Simulation summary

CaAl₂O₄ [Cmcm, #63] by r2SCAN meta-GGA → density 3.95 g/cc, energy relative to competing phases 90 meV atom⁻¹, cohesive energy E_c 6.18 eV per atom [measured: CaAl2O4 (orthorhombic): density = 2.98 g/cm³ (single crystal)]
Sr₂SiO₃Br₂ [I4/m, #87] by r2SCAN meta-GGA → density 4.30 g/cc, energy relative to competing phases -6 meV atom⁻¹, cohesive energy E_c 5.39 eV per atom
Y₃Al₅C₆ [P3m1, #156] by r²SCAN+D3 → density 4.28 g/cc, energy relative to competing phases 23 meV atom⁻¹
AgBAs2S5 [P2] by r2SCAN meta-GGA → density 3.17 g/cc, energy relative to competing phases 113 meV atom⁻¹, cohesive energy E_c 3.44 eV per atom
WO₂ [Pbcn, #60] by r2SCAN meta-GGA → density 10.97 g/cc, energy relative to competing phases 51 meV atom⁻¹, cohesive energy E_c 6.60 eV per atom, total density of states (TDOS) at E_F 0.17 per eV per atom [measured: WO2 (MoO2 type, monoclinic, P21/c): density = 10.82 g/cm³ (X-ray); WO2 (P21/c): cohesive energy = 6.63 eV per atom (atomization enthalpy at 298 K, from measured heats, thermochemical cycle)]
LuNiSi2 [Cmcm] by DFT (PBE) → density 7.65 g/cc, energy relative to competing phases -27 meV atom⁻¹, cohesive energy E_c 5.29 eV per atom, total density of states (TDOS) at E_F 0.35 per eV per atom
NaMnSbO3 [P-1] by r²SCAN+U → density 4.49 g/cc, energy relative to competing phases 83 meV atom⁻¹
Li₂MnF₄ [Cmmm, #65] by r2SCAN meta-GGA → density 3.13 g/cc, energy relative to competing phases 125 meV atom⁻¹, cohesive energy E_c 4.34 eV per atom
Ti₃N₄ [P2/c, #13] by r2SCAN meta-GGA → density 4.47 g/cc, cohesive energy E_c 6.33 eV per atom
Tl3Be2Br11 [R32] by r²SCAN+rVV10 → density 5.48 g/cc, energy relative to competing phases 43 meV atom⁻¹, cohesive energy E_c 2.75 eV per atom
CrMoF6 [R-3] by r²SCAN+U → density 4.23 g/cc, energy relative to competing phases -6 meV atom⁻¹
MgCrAs2 [P-3m1] by r2SCAN meta-GGA → density 5.09 g/cc, energy relative to competing phases 58 meV atom⁻¹, cohesive energy E_c 3.21 eV per atom, total density of states (TDOS) at E_F 0.31 per eV per atom
Hg2Ni2OF6 [Fd-3m] by r²SCAN+U → density 7.74 g/cc, energy relative to competing phases -42 meV atom⁻¹
Na2MgHg3Tl3 [P63/mcm] by r2SCAN meta-GGA → density 9.20 g/cc, energy relative to competing phases 58 meV atom⁻¹, cohesive energy E_c 1.40 eV per atom, total density of states (TDOS) at E_F 0.35 per eV per atom
B1 AgBr by r2SCAN meta-GGA → density 6.44 g/cc, energy relative to competing phases -146 meV atom⁻¹, cohesive energy E_c 2.56 eV per atom [measured: density = 6.473 g/cm³ (bromyrite, 298 K), cohesive energy = 118.7 kcal/mol (NaCl type)]
liberite (Li₂BeSiO₄) by DFT (PBE) → density 2.63 g/cc, energy relative to competing phases -31 meV atom⁻¹, cohesive energy E_c 5.62 eV per atom [measured: density = 2.688 g/cm³ (liberite)]